DFT results

At the PBEsol level, monoclinic Sr2Au4ZnAgAl4 (C2/m) (remark: without LO-TO splitting) shows a highest zone-center phonon of 303 cm⁻¹.

According to HSE06, cubic In4AsN3 (Pm-3m) (remark: doubtful: the cell and its end members may not have kept one structure) has an energy of mixing from InN and InAs in the Fm-3m structure of 451.1 meV/atom.

According to LDA, HfNb3N4 (Pmmm) has a theoretical band gap of 0.00 eV.

According to rVV10, solid hydrogen peroxide (HO) (P41212) (+1.6% biaxial strain in the (110) plane) has a lowest optical phonon at the zone centre (negative if imaginary) of 96.65 cm⁻¹.

At the PBEsol level, trigonal Cr2MoVN4 (P3m1) (+1.6% equibiaxial strain in (0001)) (remark: without LO-TO splitting) shows a highest zone-center phonon of 627 cm⁻¹.

At the LDA+SOC level, cubic RhCu2Al (F-43m) shows a density of states within about 0.2 eV of the Fermi level of 0.428 states/eV per atom and a mean Fermi velocity of 6.466 10⁵ m/s.

According to AM05, cubic TaTiWMo (F-43m) has a formation energy of -0.06 eV per atom.

According to PET-MAD-S 1.6 (machine-learned potential), B2 ruthenium aluminide (remark: without LO-TO splitting) has a highest zone-center phonon of 320 cm⁻¹.

At the r2SCAN+rVV10 level, alpha-germanium selenide (Pnma) (uniaxial strain ∥ [010]: +1%, transverse dimensions constant) shows an energy relative to the unstrained cell of 0.647 meV/atom and a uniaxial stress, positive in tension of 0.884 GPa.

According to PBEsol, orthorhombic ScMoN3 (Pmc2_1) has a bulk modulus of 172 GPa.

At the PBEsol level, trigonal NaTlS (P3m1) shows a hole mass (harmonic mean over directions) of 0.770 m_e, a shear modulus (Hill average) of 7.96 GPa, a Young's modulus (Hill average) of 20.72 GPa, an elastic constant C11 of 33.18 GPa and an elastic constant C12 of 11.50 GPa.

At the LDA level, TiPtSi (F-43m) shows an energy relative to the Pnma structure of 84.57 meV/atom.